Calculated properties

## HfO2 (Pca21), F on O's site next to N on O's site, charge +1, spin 1/2, on the O site with 3 Hf at a mean 2.10 Å and the O site with 3 Hf at a mean 2.10 Å, about C1 symmetry, nucleus: Hf with 1 N at 2.10 Å and 6 O at 2.13 to 2.22 Å, 2.1 Å from the atom with the most spin
HSE06 results
remark: the electron may be partly the host's own
spin-up minus spin-down electron count in the atom's Voronoi cell: -0.002 electrons
integrated s spin density inside the atomic PAW sphere: -0.001 electrons
local p-channel spin population (PAW-sphere projection): -0.001 electrons
atomic d spin population ρ_d (PAW sphere): -0.004 electrons